Calculated properties

[r2SCAN+U] AlMoO4 (Cmmm), (311) surface, ending in O over O and AlMo, from the bulk band edges: VBM depth below vacuum = 7.41 eV
[HSE] As4Ba2Sr(0 1 0) surface (Fdd2, #43), BaAs-terminated, with SrAs2 beneath, from the bulk band edges: VBM depth below vacuum = 3.61 eV
[r²SCAN] As2CuYZn(10-12) surface (P3m1, #156), As-terminated, with YCu beneath, from the bulk band edges: VBM depth below vacuum = 3.88 eV
[r²SCAN] Ba2In2O6Sr(1 0 1) surface (I4/mmm, #139), InO-terminated, with O beneath, from the bulk band edges: VBM depth below vacuum = 4.42 eV
[HSE] calcium pyrovanadate (Ca2V2O7) (P-1, #2), (0 0 1) face, O-terminated, with O and O beneath, from the bulk band edges: VBM depth below vacuum = 9.34 eV
[r²SCAN] strontium zinc tungstate (Sr2ZnWO6) (I4/m, #87), (1 0 0) face, O-terminated, with O beneath, from the bulk band edges: VBM depth below vacuum = 6.53 eV
[HSE] MgS4Zn3(0 0 1) surface (Pm, #6), ZnS-terminated, with ZnS and MgS beneath, from the bulk band edges: VBM depth below vacuum = 6.89 eV
[HSE] Au2F8Ni(0 0 1) surface (P2_1/c, #14), F-terminated, with F and Au beneath, from the bulk band edges: VBM depth below vacuum = 11.12 eV